amorphous gallium-zinc oxide (5:1 Ga:Zn), metal atom (of those within 4 Å) whose 1s level changes most at interstitial H (charge +1); DFT (r2SCAN) (remark: such values missed their lab check; a learned potential made the glass; some sites include a lasting rearrangement of the glass); size of the quadrupole coupling C_Q of ⁶⁷Zn (mean over 11 sites where that is Zn): 26.6 MHz; size of the quadrupole coupling C_Q of ⁶⁷Zn (lowest of 11 sites where that is Zn): 12.0 MHz; size of the quadrupole coupling C_Q of ⁶⁷Zn (highest of 11 sites where that is Zn): 45.7 MHz; scatter (1σ) of the size of the quadrupole coupling C_Q of ⁶⁷Zn (over 11 sites where that is Zn): 12.5 MHz; size of the quadrupole coupling C_Q of ⁶⁷Zn (mean over the 3 sites where it's bonded to 3 O): 42.2 MHz; size of the quadrupole coupling C_Q of ⁶⁷Zn (mean over the 5 sites where it's bonded to 4 O): 25.2 MHz
amorphous Ga-Zn oxide (Ga:Zn = 1:5), metal with a share of the trapped electrons at an O vacancy holding one H (charge -1; with two electrons trapped on metals); LAK on r2SCAN geometries (remark: such values missed their lab check; a learned potential made the glass; some sites may ionize in a larger cell; some sites aren't minima in HSE06; most sites are probably less stable than at charge +1); size of the quadrupole coupling C_Q of ⁶⁷Zn (mean over 31 sites where that is Zn): 23.8 MHz; size of the quadrupole coupling C_Q of ⁶⁷Zn (lowest of 31 sites where that is Zn): 9.8 MHz; size of the quadrupole coupling C_Q of ⁶⁷Zn (highest of 31 sites where that is Zn): 51.1 MHz; scatter (1σ) of the size of the quadrupole coupling C_Q of ⁶⁷Zn (over 31 sites where that is Zn): 11.0 MHz; size of the quadrupole coupling C_Q of ⁶⁷Zn (mean over the 3 sites where it's bonded to 2 O): 42.9 MHz; size of the quadrupole coupling C_Q of ⁶⁷Zn (mean over the 6 sites where it's bonded to 2 O and 1 H): 27.9 MHz
amorphous gallium-zinc oxide (1:2 Ga:Zn), metal with a share of the trapped electrons at an O vacancy (charge 0); DFT (r2SCAN) (remark: such values missed their lab check; a learned potential made the glass; some sites include a lasting rearrangement of the glass); size of the quadrupole coupling C_Q of ⁶⁷Zn (mean over 24 sites where that is Zn): 24.5 MHz; size of the quadrupole coupling C_Q of ⁶⁷Zn (lowest of 24 sites where that is Zn): 8.5 MHz; size of the quadrupole coupling C_Q of ⁶⁷Zn (highest of 24 sites where that is Zn): 48.5 MHz; scatter (1σ) of the size of the quadrupole coupling C_Q of ⁶⁷Zn (over 24 sites where that is Zn): 11.6 MHz; size of the quadrupole coupling C_Q of ⁶⁷Zn (mean over the 4 sites where it's bonded to 2 O): 44.0 MHz; size of the quadrupole coupling C_Q of ⁶⁷Zn (mean over the 19 sites where it's bonded to 3 O): 20.3 MHz